Calculations on Rh2NiPt2Co2 (Pm, no. 6) with BEEF-vdW (remark: doubtful: it includes the strain energy of another functional's geometry) yield a mixing energy relative to Co2Pt2Ni3 and Co2Pt2Rh3 in the R3m structure of 11.41 meV per atom.
Calculations on Ca on the Co site in CoPdO2 delafossite (1 in every 7 substituted) with GGA-PBEsol yield a substitution energy E_sub of -1.97 eV.